First-principles data

r2SCAN ΔSCF on r2SCAN+rVV10 geometries predicts that a C atom (in C6H5CoO; bonded to H, 2 C and Co; one of 3 alike) of the adsorbed product of the step CoCp(CO)2 → Co(C5H5)(CO)* + CO* on bare Cu(110) surface (coverage 0.93 × 10¹⁴ cm⁻²) (remark: not checked against measurements; the product may have lower forms) has a core-level C 1s binding-energy shift (relative to C bonded to H, 2 C and Co in gaseous CoCp(CO)2, after adding the adsorbate-free surface's work function) of -1.83 eV, an initial-state part of the C 1s shift (relative to C bonded to H, 2 C and Co in gaseous CoCp(CO)2, after adding the adsorbate-free surface's work function) of 0.47 eV and a final-state (screening) part of the C 1s shift (relative to C bonded to H, 2 C and Co in gaseous CoCp(CO)2, after adding the adsorbate-free surface's work function) of -2.30 eV.
r2SCAN ΔSCF on r2SCAN+rVV10 geometries gives a C atom (bonded to O and 2 C, and to Si of the surface) of intact adsorbed acetylacetone (enol) on bare Si(111), with adatoms and rest atoms (2×2) (coverage 0.65 per nm²) (remark: not checked against measurements; the real surface's full reconstruction is left out; at best metastable, as a reacted form is lower) a C 1s binding energy shift vs. gas-phase acetylacetone (reference C bonded to O and 2 C, bond lengths to non-H atoms 1.25, 1.43 and 1.50 Å) of -2.25 eV, an initial-state part of the C 1s shift (relative to C bonded to O and 2 C in gaseous Hacac, 1.25, 1.43 and 1.50 Å from its heavy neighbours) of 0.13 eV and a final-state (screening) part of the C 1s shift (relative to C bonded to O and 2 C in gaseous Hacac, 1.25, 1.43 and 1.50 Å from its heavy neighbours) of -2.38 eV.
r2SCAN ΔSCF on r2SCAN+rVV10 geometries gives a C atom (bonded to 2 C and O) of intact adsorbed hexafluoroacetylacetone (enol) on bare monoclinic HfO2(001) (coverage 0.95 per nm²) (remark: not checked against measurements; the surface is metastable, as it has a lower form; at best metastable, as a reacted form is lower; a bond of the surface opens) a BE(C 1s) minus that of C bonded to O and 2 C in H(hfac) gas with non-H neighbors at 1.23, 1.43 and 1.54 Å of -1.90 eV, an initial-state part of the C 1s shift (relative to C bonded to O and 2 C in gaseous Hhfac, 1.23, 1.43 and 1.54 Å from its heavy neighbours) of -0.56 eV and a final-state (screening) part of the C 1s shift (relative to C bonded to O and 2 C in gaseous Hhfac, 1.23, 1.43 and 1.54 Å from its heavy neighbours) of -1.34 eV.
HSE06 ΔSCF on r2SCAN+rVV10 geometries predicts that a C atom (in C6H18N3Ta; bonded to 3 H and N; one of 6 alike) of the adsorbed product of the step O-Ta(NMe2)4* + H → O-Ta(NMe2)3* + HNMe2 (earlier: Ta(NMe2)5 binds at O-H and loses NMe2 as HNMe2) on SiO2(101) (α-cristobalite, single SiOH: 4.9 nm⁻²) (coverage 0.61 × 10¹⁴ cm⁻²) (remark: not checked against measurements; the product may have lower forms) has a shift of the C 1s binding energy relative to C bonded to 3 H and N in gaseous Ta(NMe2)5 of 0.41 eV.